First-principles data

2H-WSe2, Cd_W by hybrid DFT (HSE06) => minimum Cd–Se interatomic distance in charge state 0 2.68 Å, displacement of Cd from the lattice site in charge state 0 0.17 Å, minimum Cd–Se interatomic distance in charge state -1 2.67 Å, displacement of Cd from the lattice site in charge state -1 0.11 Å